Computed values

## Pd3PtSi4 in Pm
DFT-r2SCAN results
elastic constant C11: 268 GPa
elastic constant C12: 128 GPa
elastic constant C13: 111 GPa
elastic constant C22: 212 GPa
elastic constant C23: 150 GPa
elastic constant C33: 267 GPa

## CaRhTeO6 in No. 149
DFT-r2SCAN results
elastic constant C11: 254 GPa
elastic constant C12: 118 GPa
elastic constant C13: 64.6 GPa
elastic constant C33: 115 GPa
elastic constant C44: 48.4 GPa
elastic constant C15: -10.9 GPa